Calculated properties

Q: What does HSE06 ΔSCF on r2SCAN geometries give for an In atom (neighbours O at 2.13, 2.24, 2.25, 2.33 and 2.35 Å; H at 1.85 Å; nearest metal Ga at 3.10 Å; 1.85 Å from the defect) at an O vacancy holding one H (charge +1; as H on metal; the missing O was bonded to 3 In; nearest metals In at 1.9 Å, In at 2.2 Å, In at 2.3 Å, Ga at 2.9 Å and Ga at 3.5 Å) in non-crystalline InGaZnO₄ formed by cooling at 3 kelvin per picosecond (remark: not checked against measurements; a learned potential made the glass; without the cell's charged background, about 0.2 eV higher per unit of positive charge)?
A: The In 3d XPS binding energy shift vs. the mean over In atoms in the defect-free film is 0.27 eV.